Computed values

Calculations on HgPo (P3121) with DFT (PBEsol) yield a bulk modulus of 26 GPa.